crystal  symmetry  system  functional  remark  Sc 2p XPS chemical shift vs. Sc on the Hf site (q = -1) [eV]  initial-state component of the Sc 2p XPS chemical shift, referenced to scandium substituting for hafnium in the -1 charge state [eV]  final-state contribution to the Sc 2p core-level shift relative to Sc on the Hf site in charge state -1 [eV]
monoclinic HfO2  P21/c  Sc on Hf's site next to Sc on Hf's site, charge 0, atom: Sc with 6 O at 2.06 to 2.25 Å, part of the defect  r²SCAN ΔSCF  such values missed their lab check, which had only other elements  0.29  0.30  -0.01